First-principles data

compound & symmetry & case & functional & calculated smallest valence-to-conduction band gap at the same k-point [eV] \\
\hline
HfZr3O8 & P-4m2 & +3% biaxial strain in the (001) plane & PBE0@PBE & 6.382 \\
TiSi2O6 & C2 & +1.5% biaxial strain in the (001) plane, other dimensions held & HSEsol & 5.889 \\
Bi$_{2}$Al$_{2}$As$_{3}$I$_{3}$ & - & 2D sheet, fixed Bi$_{2}$Al$_{2}$As$_{3}$Br$_{3}$ cell & r2SCAN & 1.301 \\
Zn$_{5}$S$_{2}$Se$_{2}$Te & I-4m2 & - & WC & 1.036 \\
Na$_{2}$Bi$_{2}$S$_{3}$Te & Cm & uniaxial [100] strain of +1.6%, laterally clamped & PBE & 1.269 \\
SnGeO$_{4}$ & I-4m2 & under uniaxial strain of +2.4% in the [001] direction & r2SCAN & 2.444 \\
Hf$_{3}$N$_{2}$O$_{3}$ & Cmcm & - & PBEsol & 3.504 \\
InAlS3 & P63/mmc & - & r2SCAN & 1.838 \\